DFT results

[rev-vdW-DF2] solid Cr(tBu-dad)2, molecular crystal, space group P-1, 4 formula units per primitive cell: average Cr-N bond distance = 1.916 Å, average Cr-C bond distance = 2.337 Å, closest intermolecular H···H contact = 2.16 Å, closest intermolecular C···C contact = 3.30 Å, nearest C–H distance between neighboring molecules = 2.76 Å